| Compound | Space group | Method | Result |
|---|---|---|---|
| CrCu3S2Te2 | Cmm2 | DFT-r2SCAN | cell volume per atom 22.5 Å³/atom |
| calcium silver copper chloride CaAgCuCl4 | Pm | DFT-r2SCAN | cell volume per atom 24.9 Å³/atom |
| Co3H3Mn4O16Si | P1 | r²SCAN+rVV10 | computed bandgap energy 0.93 eV |
| aluminum rhodium oxide AlRh3O6 | R3 | derived from VASP (r²SCAN) and from the RPA on formation and cohesion (on r²SCAN's orbitals) | absolute difference between the RPA and DFT formation energies 0.05 eV atom⁻¹ |